Simulation summary

compound	space group	functional	result
Ta2AgAl3	No. 194	r2SCAN meta-GGA	permittivity at 633 nm (ε1) 8.2; permittivity at 633 nm (ε2) 22
NbO(AsO4)	No. 33	r²SCAN shifted to the HSE06 gap	refractive index at 589 nm (along a) 1.93; refractive index at 589 nm (along b) 1.96; refractive index at 589 nm (along c) 2.03
Ba6Sc2Al4O15	No. 13	r2SCAN meta-GGA	mean electron effective mass 0.78 electron masses
Zr4Co2Al5	P2/m	r2SCAN meta-GGA	mean Bader basin volume (Zr) 15.5 Å³; mean Bader basin volume (Co) 18.0 Å³; mean Bader basin volume (Al) 19.5 Å³
Pd8Ga2Te	Immm	r2SCAN meta-GGA	nearest neighbours (Pd–Ga) 2.58 Å; nearest neighbours (Pd–Pd) 2.71 Å; nearest neighbours (Pd–Te) 2.75 Å
RbTl2PuCl8	P2/m	r²SCAN+rVV10	net magnetic moment 0.0 μB per atom
Cs2AgSe6	No. 2	r²SCAN+rVV10	mean Bader charge (Cs) 0.80 e; mean Bader charge (Ag) 0.34 e; mean Bader charge (Se) -0.32 e
CaMnPH	P4/nmm	r2SCAN meta-GGA	volume 16 Å³ per atom